First-principles data

[HSE] monoclinic HfO2 in P2_1/c, W_Hf defect, total magnetic moment 1 μB for q = +1 and 2 μB for q = 0 (remark: such values missed their lab check): Franck–Condon relaxation energy in charge state +1 after a vertical transition from charge state 0 = 0.96 eV, S (q = +1, from the q = 0 geometry) = 19, effective phonon energy at charge +1, +1/0 configuration coordinate = 44 meV, Franck–Condon relaxation energy in charge state 0 after a vertical transition from charge state +1 = 1.00 eV, S (q = 0, from the q = +1 geometry) = 20, effective phonon energy at charge 0, +1/0 configuration coordinate = 43 meV
[HSE] beta-Si3N4, Ti_i defect, total magnetic moment 3 μB for q = +1 and 2 μB for q = 0 (remark: one charge is never the lowest (negative U); such values missed their lab check): Franck–Condon relaxation energy in charge state +1 after a vertical transition from charge state 0 = 0.64 eV, S (q = +1, from the q = 0 geometry) = 9.3, effective phonon energy at charge +1, +1/0 configuration coordinate = 56 meV, Franck–Condon relaxation energy in charge state 0 after a vertical transition from charge state +1 = 0.52 eV, S (q = 0, from the q = +1 geometry) = 7.9, effective phonon energy at charge 0, +1/0 configuration coordinate = 49 meV